## BaRhH₃ (Pm3̄m)
a learned potential, which relaxed it where DFT didn't results
equilibrium volume predicted by a machine-learned interatomic potential: 11.68 Å3/atom
formation energy E_f from a purely MLIP-based relaxation: -0.459 eV per atom
energy relative to competing phases after MLIP-only relaxation: 72 meV atom⁻¹

## RbGa₂Ge₄Te₂ (Cmmm)
a learned potential, which relaxed it where DFT didn't results
equilibrium volume predicted by a machine-learned interatomic potential: 27.25 Å3/atom
formation energy E_f from a purely MLIP-based relaxation: -0.324 eV per atom
energy relative to competing phases after MLIP-only relaxation: 54 meV atom⁻¹

## Lu₂Zn₁₅Pb₂ (R3̄m)
a learned potential, which relaxed it where DFT didn't results
equilibrium volume predicted by a machine-learned interatomic potential: 17.22 Å3/atom
formation energy E_f from a purely MLIP-based relaxation: -0.106 eV per atom
energy relative to competing phases after MLIP-only relaxation: 92 meV atom⁻¹

## KLi₂Ni₂N₂ (Cmmm)
a learned potential, which relaxed it where DFT didn't results
equilibrium volume predicted by a machine-learned interatomic potential: 14.40 Å3/atom
formation energy E_f from a purely MLIP-based relaxation: -0.259 eV per atom
energy relative to competing phases after MLIP-only relaxation: -11 meV atom⁻¹

## MgCuGaAl4 (P4/mmm)
the learned potential PET-MAD, at its own relaxed structure and not DFT's results
equilibrium volume predicted by a machine-learned interatomic potential: 16.70 Å3/atom
formation energy E_f from a purely MLIP-based relaxation: -0.013 eV per atom
energy relative to competing phases after MLIP-only relaxation: 126 meV atom⁻¹

## Mg₂OF₂ (C2/m)
a learned potential, which relaxed it where DFT didn't results
equilibrium volume predicted by a machine-learned interatomic potential: 10.85 Å3/atom
formation energy E_f from a purely MLIP-based relaxation: -3.505 eV per atom
energy relative to competing phases after MLIP-only relaxation: 79 meV atom⁻¹

## Pd4CuGaGe (P4/mmm)
a learned potential, which relaxed it where DFT didn't results
equilibrium volume predicted by a machine-learned interatomic potential: 14.56 Å3/atom
formation energy E_f from a purely MLIP-based relaxation: -0.538 eV per atom
energy relative to competing phases after MLIP-only relaxation: 57 meV atom⁻¹

## KBiCo₂O₆ (P312)
a learned potential, which relaxed it where DFT didn't results
equilibrium volume predicted by a machine-learned interatomic potential: 14.60 Å3/atom
formation energy E_f from a purely MLIP-based relaxation: -1.290 eV per atom
energy relative to competing phases after MLIP-only relaxation: 25 meV atom⁻¹

## Ta₄IrSi₃ (I4/mcm)
a learned potential, which relaxed it where DFT didn't results
equilibrium volume predicted by a machine-learned interatomic potential: 15.17 Å3/atom
formation energy E_f from a purely MLIP-based relaxation: -0.568 eV per atom
energy relative to competing phases after MLIP-only relaxation: 150 meV atom⁻¹

## BaCa2Si (P4/nmm)
a learned potential, which relaxed it where DFT didn't results
equilibrium volume predicted by a machine-learned interatomic potential: 35.76 Å3/atom
formation energy E_f from a purely MLIP-based relaxation: -0.317 eV per atom
energy relative to competing phases after MLIP-only relaxation: 47 meV atom⁻¹

## LuCu₃Ga₂ (Cmmm)
a learned potential, which relaxed it where DFT didn't results
equilibrium volume predicted by a machine-learned interatomic potential: 15.18 Å3/atom
formation energy E_f from a purely MLIP-based relaxation: -0.372 eV per atom
energy relative to competing phases after MLIP-only relaxation: 0.0 meV atom⁻¹

## TlYO (P3̄m1)
a learned potential, which relaxed it where DFT didn't results
equilibrium volume predicted by a machine-learned interatomic potential: 20.70 Å3/atom
formation energy E_f from a purely MLIP-based relaxation: -2.183 eV per atom
energy relative to competing phases after MLIP-only relaxation: 200 meV atom⁻¹